Calculated properties

| Formula | Symmetry | Theory | Volume per atom [Å³/atom] |
|---|---|---|---|
| K4IBrCl2F4 | Amm2 | SevenNet-0 (machine-learned potential) | 25.4 |
| PdAu2Cu9 | P-3m1 | MACE-MPA-0 (machine-learned potential) | 13.4 |